{"formula": "In4Ga2P5As", "sg": "Pm", "case": "neutral P vacancy (site 5 of 5), 24-atom cell, from the pure elements", "xc": "DFT (LDA)", "remark": "doubtful: it includes the strain energy of another functional's geometry", "E_form [eV]": 2.52}
{"formula": "Ni3InSn2", "sg": "P6/mmm", "case": "neutral Sn vacancy, 36-atom cell, from the pure elements", "xc": "hybrid DFT (HSE06)", "remark": "doubtful: it includes the strain energy of another functional's geometry", "E_form [eV]": 2.51}
{"formula": "AgYMg2", "sg": "F-43m, cubic", "case": "neutral point defect C_i, 32-atom cell, from the pure elements", "xc": "MS-PBEl", "remark": "doubtful: it includes the strain energy of another functional's geometry", "E_form [eV]": 1.19}
{"formula": "AlSr", "sg": "Cmcm, orthorhombic", "case": "neutral point defect C_i, 32-atom cell, Al-rich", "xc": "DFT (r2SCAN)", "E_form [eV]": 0.77}
{"formula": "SnHgK2Se4", "sg": "I-42m, tetragonal", "case": "neutral point defect V_K, 32-atom cell, from the pure elements", "xc": "DFT (LDA)", "remark": "doubtful: it includes the strain energy of another functional's geometry", "E_form [eV]": 3.30}
{"formula": "ZnCuPd3", "sg": "Cmcm, orthorhombic", "case": "neutral point defect V_Pd (site 2 of 3), 30-atom cell, from the pure elements", "xc": "DFT (r2SCAN)", "E_form [eV]": 1.40}
{"formula": "SrNb5O8", "sg": "P4/m", "case": "neutral B interstitial, 28-atom cell, from the pure elements", "xc": "SevenNet-0 (machine-learned potential)", "E_form [eV]": 0.40}
{"formula": "GaNi3Ca2Ge4", "sg": "P-4m2, tetragonal", "case": "neutral point defect V_Ni (4-fold site), 30-atom cell, from the pure elements", "xc": "DFT-PBEsol", "E_form [eV]": 0.82}
{"formula": "MoTa3", "sg": "Pmma, orthorhombic", "case": "neutral point defect V_Ta (site 2 of 3), 32-atom cell, Mo-rich", "xc": "DFT (r2SCAN)", "E_form [eV]": 3.33}
{"formula": "Au2Ca2AsSb", "sg": "P3m1, trigonal", "case": "neutral point defect V_Sb, 24-atom cell, from the pure elements", "xc": "hybrid DFT (HSE06)", "remark": "doubtful: it includes the strain energy of another functional's geometry", "E_form [eV]": 1.20}
{"formula": "Ta3SrO6", "sg": "R3m, rhombohedral", "case": "neutral point defect V_Sr, 50-atom cell, from the pure elements", "xc": "vdW-DF-C09", "remark": "doubtful: it includes the strain energy of another functional's geometry", "E_form [eV]": -1.75}
{"formula": "GeSi5", "sg": "P-6m2, hexagonal", "case": "neutral point defect Si_Ge, 48-atom cell, Si-rich", "xc": "DFT-PBEsol", "E_form [eV]": 0.11}
{"formula": "FeCsCl4", "sg": "Pnma, orthorhombic", "case": "neutral point defect Cl_i, 24-atom cell, from the pure elements", "xc": "DFT-PBEsol", "E_form [eV]": 0.07}
{"formula": "P", "sg": "Amm2, orthorhombic", "case": "neutral point defect V_P (site 1 of 4), 24-atom cell, from the pure elements", "xc": "r2SCAN+rVV10", "remark": "doubtful: it includes the strain energy of another functional's geometry", "E_form [eV]": 0.87}
{"formula": "Hf4GeC2Bi", "sg": "P-6m2, hexagonal", "case": "neutral point defect N_i, 32-atom cell, from the pure elements", "xc": "SOGGA11", "remark": "doubtful: it includes the strain energy of another functional's geometry", "E_form [eV]": -0.38}
{"formula": "RaB2SnO6", "sg": "R-3, rhombohedral", "case": "neutral point defect V_Ra, 40-atom cell, from the pure elements", "xc": "optB88-vdW", "remark": "doubtful: it includes the strain energy of another functional's geometry", "E_form [eV]": 10.78}
{"formula": "Co4IrNb", "sg": "F-43m, cubic", "case": "neutral point defect V_Co, 24-atom cell, from the pure elements", "xc": "r2SCAN+rVV10", "remark": "doubtful: it includes the strain energy of another functional's geometry", "E_form [eV]": 1.50}
{"formula": "CuPt3Y2Ge4", "sg": "P-4m2, tetragonal", "case": "neutral point defect V_Pt (4-fold site), 30-atom cell, from the pure elements", "xc": "optB88-vdW", "remark": "doubtful: it includes the strain energy of another functional's geometry", "E_form [eV]": 1.41}
{"formula": "ZnRh4La2Ge3", "sg": "P-4m2, tetragonal", "case": "neutral point defect V_La, 30-atom cell, from the pure elements", "xc": "DFT (r2SCAN)", "E_form [eV]": 4.25}
{"formula": "ordered Hg0.5Zn0.5Se", "sg": "P3m1, trigonal", "case": "neutral point defect V_Se (site 6 of 8), 48-atom cell, from the pure elements", "xc": "DFT (r2SCAN)", "E_form [eV]": 2.12}
{"formula": "GaCaLiF6", "sg": "P312, trigonal", "case": "neutral point defect O_i, 27-atom cell, from the pure elements", "xc": "DFT (LDA)", "remark": "doubtful: it includes the strain energy of another functional's geometry", "E_form [eV]": 2.09}
{"formula": "Al2In2N3P", "sg": "Pm, monoclinic", "case": "neutral point defect Al_In (next to 2 N and 2 P), under -2.4% of biaxial strain in the (001) plane (on the ordered crystal's own axes), 32-atom cell, from the pure elements", "xc": "MACE-MPA-0 (machine-learned potential)", "E_form [eV]": -3.01}
{"formula": "Zn3AgAu12", "sg": "P4/mmm, tetragonal", "case": "neutral point defect Zn_Au (site 5 of 5), 32-atom cell, from the pure elements", "xc": "DFT-PBEsol", "remark": "doubtful", "E_form [eV]": -0.14}
{"formula": "MgHgZn2Te4", "sg": "R3m", "case": "neutral Zn vacancy (site 2 of 2), 32-atom cell, from the pure elements", "xc": "DFT (r2SCAN)", "E_form [eV]": 2.50}
{"formula": "Ba2SiSe5", "sg": "Cm, monoclinic", "case": "neutral point defect V_Si, 32-atom cell, from the pure elements", "xc": "optB88-vdW", "remark": "doubtful: it includes the strain energy of another functional's geometry", "E_form [eV]": 2.95}
{"formula": "Ge8SSe2Te5", "sg": "P1, triclinic", "case": "neutral point defect V_Se (site 2 of 2), 48-atom cell, from the pure elements", "xc": "DFT (LDA)", "remark": "doubtful: it includes the strain energy of another functional's geometry", "E_form [eV]": 2.63}
{"formula": "Ga2AuPdSr", "sg": "Cmme, orthorhombic", "case": "neutral point defect Pd_Ga (4-fold site), 30-atom cell, from the pure elements", "xc": "DFT-PBEsol", "remark": "doubtful", "E_form [eV]": 0.22}
{"formula": "Ag4CaP2", "sg": "Cmmm, orthorhombic", "case": "neutral point defect Ca_i, 35-atom cell, from the pure elements", "xc": "SevenNet-l3i5 (machine-learned potential)", "E_form [eV]": 1.56}
{"formula": "GaCuHf4C2", "sg": "P-6m2, hexagonal", "case": "neutral point defect V_Hf (site 1 of 2), 32-atom cell, from the pure elements", "xc": "DFT (r2SCAN)", "E_form [eV]": 5.31}
{"formula": "Rb2PdBr4Cl2", "sg": "I4/mmm", "case": "neutral Cl vacancy, 36-atom cell, from the pure elements", "xc": "r2SCAN+D3(BJ)", "E_form [eV]": 1.39}
{"formula": "Zr2MoB6", "sg": "P6/mmm", "case": "neutral B vacancy, 27-atom cell, from the pure elements", "xc": "SCAN+rVV10", "remark": "doubtful: it includes the strain energy of another functional's geometry", "E_form [eV]": 1.83}
{"formula": "Mo4TaS10", "sg": "Cm, monoclinic", "case": "neutral point defect V_S (site 6 of 10), 30-atom cell, from the pure elements", "xc": "r2SCAN+D3(BJ)", "E_form [eV]": 3.30}